- trigonal Ba<sub>7</sub>LaTa<sub>15</sub>TcO<sub>48</sub> (space group P3): DFT-r2SCAN average volume per atom 15.4 Å³ per atom
- monoclinic Co<sub>2</sub>TcO<sub>4</sub>(OH)<sub>3</sub> (space group P2<sub>1</sub>/m): r²SCAN+U+rVV10 average volume per atom 12.1 Å³ per atom